* BaCu4As2 (Cmmm, orthorhombic): PET-OMAD-S (machine-learned potential) (remark: without LO-TO splitting) highest Γ-point phonon frequency 252 cm-1
* NbCo5 (Cmmm): PBEsol (remark: without LO-TO splitting) highest Γ-point phonon frequency 280 cm-1